First-principles data

We ran TM on intermetallic Sc3Ru2Ga (space group P4/mmm) and found that its average volume per atom is 17.0 Å³/atom.
We ran rev-vdW-DF2 on NbSnS4 (niobium tin sulfide) (space group C2/m) and found that its ΔHf is -0.79 eV atom⁻¹.
When the neutral H self-interstitial in alpha-CuP2O4H4 (44-atom supercell) is calculated with rVV10, the net magnetic moment of the simulation cell (spin only) is 3 μ_B and the maximum site-projected spin moment is 0.624 μ_B.
When LaZnPO (101) (space group P4/nmm) (t_film = 3.6 Å) is calculated with r²SCAN, the ionisation energy is 4.07 eV.
When a neutral Zr vacancy (14-fold site) in Zr3ZnN (space group Cmcm) (30-atom cell) is calculated with BEEF-vdW, the density of states N(E) averaged over approximately EF ± 0.4 eV is 0.724 states/eV per atom.
We ran PET-MAD-S 1.6 (machine-learned potential) on intermetallic HfRh2Al5 (space group I4/mmm) and found that its bulk elastic modulus is 128 GPa.
When P substituting for O in RbAgO2 (rubidium silver oxide) (space group C2/c) (substituted fraction x = 1/16) is calculated with B3LYP, the calculated maximum gap around the Fermi energy is 2.416 eV, the calculated E_LUMO − E_HOMO is 2.416 eV, the net magnetic moment of the simulation cell (spin only) is 1 μ_B and the maximum site-projected spin moment is 0.488 μ_B.
We ran r2SCAN+D3(BJ) on a sheet of W2STe3 (space group Pm) (2 layers) and found that its energy of cleavage is 0.43 J m⁻².